Computed values

At the r²SCAN level, In₂Ti₆N (space group P3̄m1) (1.5 GPa) shows a volume of 16.0 Å³/atom.
According to GGA-PBEsol, Mg₃AuRh₄ (space group I4₁/amd) has a volume of 14.8 Å³/atom.
According to GGA-PBEsol, HfCdO₃ (space group R3) (ordered R3 structure with 88% unlike-atom pairs) has a volume of 12.9 Å³/atom.
According to GGA-PBEsol, Sn₃As₄ (space group P4̄3m) (2 GPa) has a volume of 26.0 Å³/atom.